A Cl atom (bonded to 3 Au of the surface) of the adsorbed product of the step MoCl5 → MoCl4* + Cl* on adsorbate-free Au (111) facet (coverage 0.86 per nm²) was studied in r²SCAN+rVV10 (remark: the real surface's full reconstruction is left out; the product may have lower forms), where its shortest Cl–Au bond length to the surface equals 2.61 Å, its longest adsorbate–surface Cl–Au bond equals 2.64 Å and its height relative to the topmost heavy atom of the surface before adsorption equals 1.9 Å.